DFT results

Cd4SeTeS2 (Amm2), +1.6% biaxial strain in the (100) plane by DFT (r2SCAN) -> longest distance from Se to its first shell of neighbours 2.689 Å, strain normal to the (100) plane -1.496 %
lithium silver vanadium fluoride LiAgVF6 (P312, trigonal) by DFT (r2SCAN) -> net magnetic moment 0.11 μB/atom